Within PET-OMat-S (machine-learned potential), InAlPSb (#160) is found to have an elastic constant C44 of 25.38 GPa, a Poisson's ratio (Hill average) of 0.266, a Vickers hardness (empirical estimate) of 4.411 GPa, a longitudinal speed of sound in a polycrystal of 4.597 km/s, a transverse speed of sound in a polycrystal of 2.596 km/s and an elastic Debye temperature of 282.4 K.